SevenNet-l3i5 (machine-learned potential) predicts that ordered Ni$_5$Sn$_{0.5}$Si$_{0.5}$Se$_2$ [Cmmm, orthorhombic] (remark: doubtful: it includes the strain energy of another functional's geometry) has an enthalpy of mixing ΔH$_{mix}$ from the I4/mmm end members Ni$_5$SnSe$_2$ and Ni$_5$SiSe$_2$ of 14.42 meV atom⁻¹.